First-principles data

MgBe3SeTe3 (#160) / DFT-r2SCAN / mean electron effective mass 0.40 electron masses
InLiRb2Br2Cl4 (#2) / PBEsol+D3(BJ) (remark: doubtful: it includes the strain energy of another functional's geometry) / formation energy -1.7 eV per atom
Ti2Ru3Sb2 (titanium ruthenium antimonide) (#160) / DFT-PBEsol / hole mass (harmonic mean over directions) 0.689 m_e / shear modulus (Hill average) 89.66 GPa / Young's modulus (Hill average) 233.4 GPa / elastic constant C11 327.6 GPa / elastic constant C12 139.0 GPa
YGaSe3 (R3m), on the lattice of YInSe3 / HSE06+D3(BJ) / theoretical smallest direct gap 0.822 eV
TaNi2Al intermetallic (#71) / DFT-PBEsol / density of states within about 0.4 eV of the Fermi level 0.618 states/eV per atom / highest zone-centre vibration of the computed cell 315.4 cm⁻¹
V3Nb3Pt2 intermetallic (#25), using the Ta3Nb3Pt2 cell parameters / DFT-r2SCAN / density of states within about 0.2 eV of the Fermi level 0.864 states/eV per atom / spin polarisation near the Fermi level 37.57 % / largest spin moment on one atom 1.602 μB
CdHg2Zn2Se5 (cadmium mercury zinc selenide) (#160) / SevenNet-0 (machine-learned potential) / formation energy -0.5 eV per atom
Zn2BN2Cl (#15) / DFT-r2SCAN (remark: without LO-TO splitting) / highest zone-center phonon frequency 1717 cm⁻¹